DFT results

compound & case & functional & remark & Mo 3d5/2 binding energy (referenced to the Fermi level, calibrated to one measured line) [eV] & Mo 3d5/2 BE shift from the substrate signal [eV] \\
\hline
bare (110)-oriented molybdenum surface & surface Mo atom (bonded to H and 10 Mo; level with the adsorbate-free surface's top heavy atom; one of 2 alike) beside reacted HF (split into F (on Mo) and H (on Mo)), coverage = 0.89/nm2 & PBEsol ΔSCF on r2SCAN+rVV10 geometries & its lab check passed, but had no case like this; other products may be lower & 227.73 & -0.17 \\